DFT results

HSE06 on r2SCAN geometries run on amorphous indium gallium zinc oxide with an atomic ratio of In:Ga:Zn = 1:1:4, O atom (bonded to 2 Ga and 1 Zn; 3.25 Å from the defect) at an O vacancy (charge +2; the missing O was bonded to 1 In, 1 Ga and 2 Zn; nearest metals Zn at 1.7 Å, Zn at 2.1 Å, Ga at 2.3 Å, In at 2.7 Å and Zn at 3.1 Å) (remark: such values missed their lab check; a learned potential made the glass) finished: ¹⁷O C_Q = 5.61 MHz
r2SCAN meta-GGA run on amorphous In-Ga-Zn oxide (In:Ga:Zn = 4:2:3), O atom (bonded to 1 In and 3 Zn; 3.99 Å from the defect) at interstitial H (charge +1; as a hydroxyl; nearest metals Ga at 2.3 Å, Zn at 2.4 Å, Ga at 2.8 Å, In at 3.1 Å and Zn at 3.2 Å) (remark: such values missed their lab check; a learned potential made the glass) finished: ¹⁷O C_Q = -1.25 MHz, EFG asymmetry parameter η = 0.55